Calculated properties

compound & symmetry & functional & result \\
\hline
Sr3Cu2Si4 & C2/m & DFT-r2SCAN & bulk modulus K 65 GPa \\
YFeRhGe2 & I-4m2 & DFT-r2SCAN & Y-site Vzz -2.86 ×10²¹ V/m²; ηQ(Y) 0.31; Fe-site Vzz 1.68 ×10²¹ V/m²; ηQ(Fe) 0.23; Rh-site Vzz -1.63 ×10²¹ V/m²; ηQ(Rh) 0.92 \\
ScRuIn & Cmcm, no. 63 & DFT-r2SCAN & occupation n_5p per In atom 2.3; occupied In 5p band center relative to the Fermi level -3.21 eV \\
Cs2SnP4O13 & P-1, no. 2 & DFT-r2SCAN & computed energy gap 4.86 eV \\
Na2TlPuI6 & R3 & DFT-HSE06 & computed energy gap 2.61 eV \\
NbWMo & P3m1 & DFT-r2SCAN & interband imaginary permittivity ε″ at 0.5 eV 37; interband imaginary permittivity ε″ at 0.75 eV 35; interband imaginary permittivity ε″ at 1 eV 35; interband imaginary permittivity ε″ at 1.25 eV 36; interband imaginary permittivity ε″ at 1.5 eV 30; interband imaginary permittivity ε″ at 2 eV 24 \\
orthorhombic perovskite ScAlO3 & - & DFT-r2SCAN & density-of-states mass of conduction electrons 7.6 m₀; CB effective density of states at 300 K 5.3e+20 per cm³; E_CB2 − E_CB1 0.00 eV; hole effective mass 1.6 m₀; density of states effective mass of holes 2.2 m₀; effective valence band density of states (300 K) 8.1e+19 per cm³ \\
Mg5InSn4 & P4/mmm, no. 123 & DFT-r2SCAN & optical dielectric constant (real part, 633 nm) -18; ε2 at 633 nm 3.2 \\
C14H10BrN3O3 & P1 & r2SCAN + SOC & Eg (r2SCAN+SOC) 2.26 eV \\
Ca2RhGa6 & C2/m, no. 12 & DFT-r2SCAN & Ca-3d N(EF) per eV per Ca atom 0.20; Rh-4d N(EF) per eV per Rh atom 0.26; Ga-4s N(EF) per eV per Ga atom 0.026; Ga-4p N(EF) per eV per Ga atom 0.21 \\
Ba2EuNpO6 & P-1, no. 2 & r2SCAN+U & resistivity–mean free path product along the worst axis 624 ×10⁻¹⁶ Ω m²; spin polarization of the current 34 % \\
Y9Al5S21 & R3, no. 146 & DFT-r2SCAN & shear modulus 37.5 GPa; Young modulus 94.8 GPa; Poisson's ratio (μ) 0.26; crystal density 3.63 g/cm³; K 66.4 GPa; A^U 0.09 \\
NbRh3In2 & P4/mmm, no. 123 & DFT-r2SCAN & average QTAIM charge of Nb 1.21 e; average QTAIM charge of Rh -0.82 e; average QTAIM charge of In 0.63 e \\
Fr2RaAm2O7 & I4/mmm, no. 139 & DFT-r2SCAN & largest spin magnetic moment in an atom-centered sphere 3.81 μ_B \\
AgIn5Ga2 & Cmcm, no. 63 & DFT-r2SCAN & interband imaginary permittivity ε″ at 3 eV 6.2; interband imaginary permittivity ε″ at 5 eV 1.6 \\
Pd8Ga2Te & C2/m, no. 12 & DFT-r2SCAN & average volume per atom 15.8 Å³ per atom \\
Mg2MnGa3 & Cmcm, no. 63 & DFT-r2SCAN & stiffness matrix element C44 46.2 GPa; stiffness matrix element C55 33.5 GPa; stiffness matrix element C66 39.3 GPa \\
Cs5TlCl6 & C2/m, no. 12 & DFT-HSE06 & computed minimum direct band gap 5.68 eV; computed SOC-corrected band gap 5.23 eV; computed direct gap Eg,dir with spin-orbit coupling included 5.23 eV \\
Zr4Nb2Au3C3 & C2/c, no. 15 & DFT-r2SCAN & resistivity–mean free path product along the worst axis 44.1 ×10⁻¹⁶ Ω m² \\
CaTc2O8 & P-3m1, no. 164 & r2SCAN+rVV10 & mean Bader basin volume V_Bader of Ca 12.3 Å^3; mean Bader basin volume V_Bader of Tc 10.6 Å^3; mean Bader basin volume V_Bader of O 16.9 Å^3 \\
Mg14MnVO16 & Pmmm & DFT-HSE06 & computed energy gap 2.98 eV \\
Sc5NiAu4 & P4/mmm, no. 123 & DFT-r2SCAN & ratio of absorption cross-section to particle volume for a small sphere suspended in water at wavelengths of 400 to 700 nm 25 μm²/μm³; ratio of absorption cross-section to particle volume for a small sphere suspended in water at wavelengths of 700 to 1350 nm 9.7 μm²/μm³ \\
LiFeGaF6 & P42nm & r2SCAN+U & hole eff. mass (c direction) 36 m₀ \\
AcBiCd2O6 & R3, no. 146 & DFT-r2SCAN & me* (∥ ab) 0.29 m₀; conduction-band effective mass along c 0.34 m₀ \\